Relaxed structures from a DFT study of the aqueous cleavage of the Ga-O bond of Ga(OH)2(H2O)-OSi(OH)3 (a cluster model of a silicate of Ga) by HF2⁻; 3 further explicit waters

They can include metastable forms and fragments. Learned potentials proposed many of the starting structures.

The reactants' complex (2 F, 1 Ga, 14 H, 10 O and 1 Si atoms, charge -1, singlet), relaxed in B3LYP-D4 in a continuum of water:
28
pbc="F F F"
O -2.77 1.388 0.385
Si -1.296 1.536 1.083
O -0.309 2.346 0.058
O -1.481 2.52 2.402
O -0.694 0.109 1.528
Ga 0.35 -1.23 0.823
O 0.854 -0.997 -1.044
O 0.977 -2.722 1.704
O 2.062 -0.256 1.432
F 2.22 2.066 0.517
F -3.022 -0.792 -0.974
O -1.1 -0.298 -2.626
O -1.344 -2.243 0.177
O 2.694 0.767 -1.667
H -2.917 0.557 -0.15
H 0.673 2.285 0.234
H -2.04 2.192 3.122
H 1.609 -0.36 -1.253
H 0.349 -3.455 1.64
H 2.159 0.703 1.096
H 2.886 -0.716 1.206
H -1.047 0.661 -2.76
H 0.093 -0.744 -1.666
H -1.905 -0.44 -2.052
H -2.055 -1.673 -0.286
H -1.158 -2.989 -0.415
H 2.607 1.354 -0.865
H 3.604 0.433 -1.648

An intermediate (2 F, 1 Ga, 14 H, 10 O and 1 Si atoms, charge -1, singlet), relaxed in B3LYP-D4 in a continuum of water:
28
pbc="F F F"
O -0.25 2.054 -1.125
Si 1.264 1.868 -0.542
O 1.453 2.327 1.002
O 2.336 2.78 -1.379
O 1.553 0.238 -0.686
Ga -0.12 -1.338 -0.516
O -0.767 -0.359 -1.96
O 1.288 -2.529 -0.478
O -0.468 -0.597 1.24
F -1.605 -2.511 -0.4
F 1.426 0.284 2.555
O -2.327 1.224 0.849
O -3.716 -0.815 -0.397
O 3.133 -1.08 1.003
H -0.589 1.206 -1.554
H 1.443 1.591 1.687
H 2.248 2.824 -2.343
H -1.683 -0.61 -2.154
H 0.966 -3.429 -0.321
H 0.32 -0.252 1.811
H -1.177 0.119 1.213
H 2.584 -1.821 0.659
H -1.829 1.716 0.169
H 2.313 -0.143 -0.161
H -4.449 -1.157 0.136
H -3.025 -1.517 -0.371
H -2.903 0.593 0.351
H 2.58 -0.666 1.71

An intermediate (2 F, 1 Ga, 14 H, 10 O and 1 Si atoms, charge -1, singlet), relaxed in B3LYP-D4 in a continuum of water:
28
pbc="F F F"
O -3.256 -0.324 0.605
Si -2.241 0.697 -0.149
O -2.907 1.257 -1.538
O -1.882 2.046 0.681
O -0.854 -0.173 -0.43
Ga 0.005 -1.894 0.556
O -1.715 -2.328 1.121
O 1.048 1.078 -1.619
O 1.033 -0.525 1.516
F 0.239 1.719 2.079
F 0.946 -3.175 1.562
O 1.715 2.942 0.274
O 0.68 -2.431 -1.09
O 2.895 -0.966 -1.55
H 1.504 -0.889 2.282
H -3.355 0.622 -2.115
H -1.085 1.974 1.284
H -2.795 -1.164 0.916
H 2.136 -1.593 -1.398
H 0.67 0.421 1.765
H 1.165 2.553 1.003
H 1.792 0.429 -1.646
H 1.321 3.808 0.093
H 3.28 -1.228 -2.399
H 0.133 -2.08 -1.809
H -0.1 0.322 -0.923
H -1.705 -2.882 1.915
H 1.333 1.784 -0.986
